the Cl-doped Σ9 (221)[1-10] symmetric tilt grain boundary in fcc Rh (sitting substitutionally on Rh positions, solute excess counted as 2.31 solute atoms per nm²) was studied in r²SCAN, where its shortest Cl-Rh distance equals 2.34 Å, its Bader charge of the Cl solute equals -0.39 e and its expansion normal to the boundary, relative to the clean one equals 0.07 Å.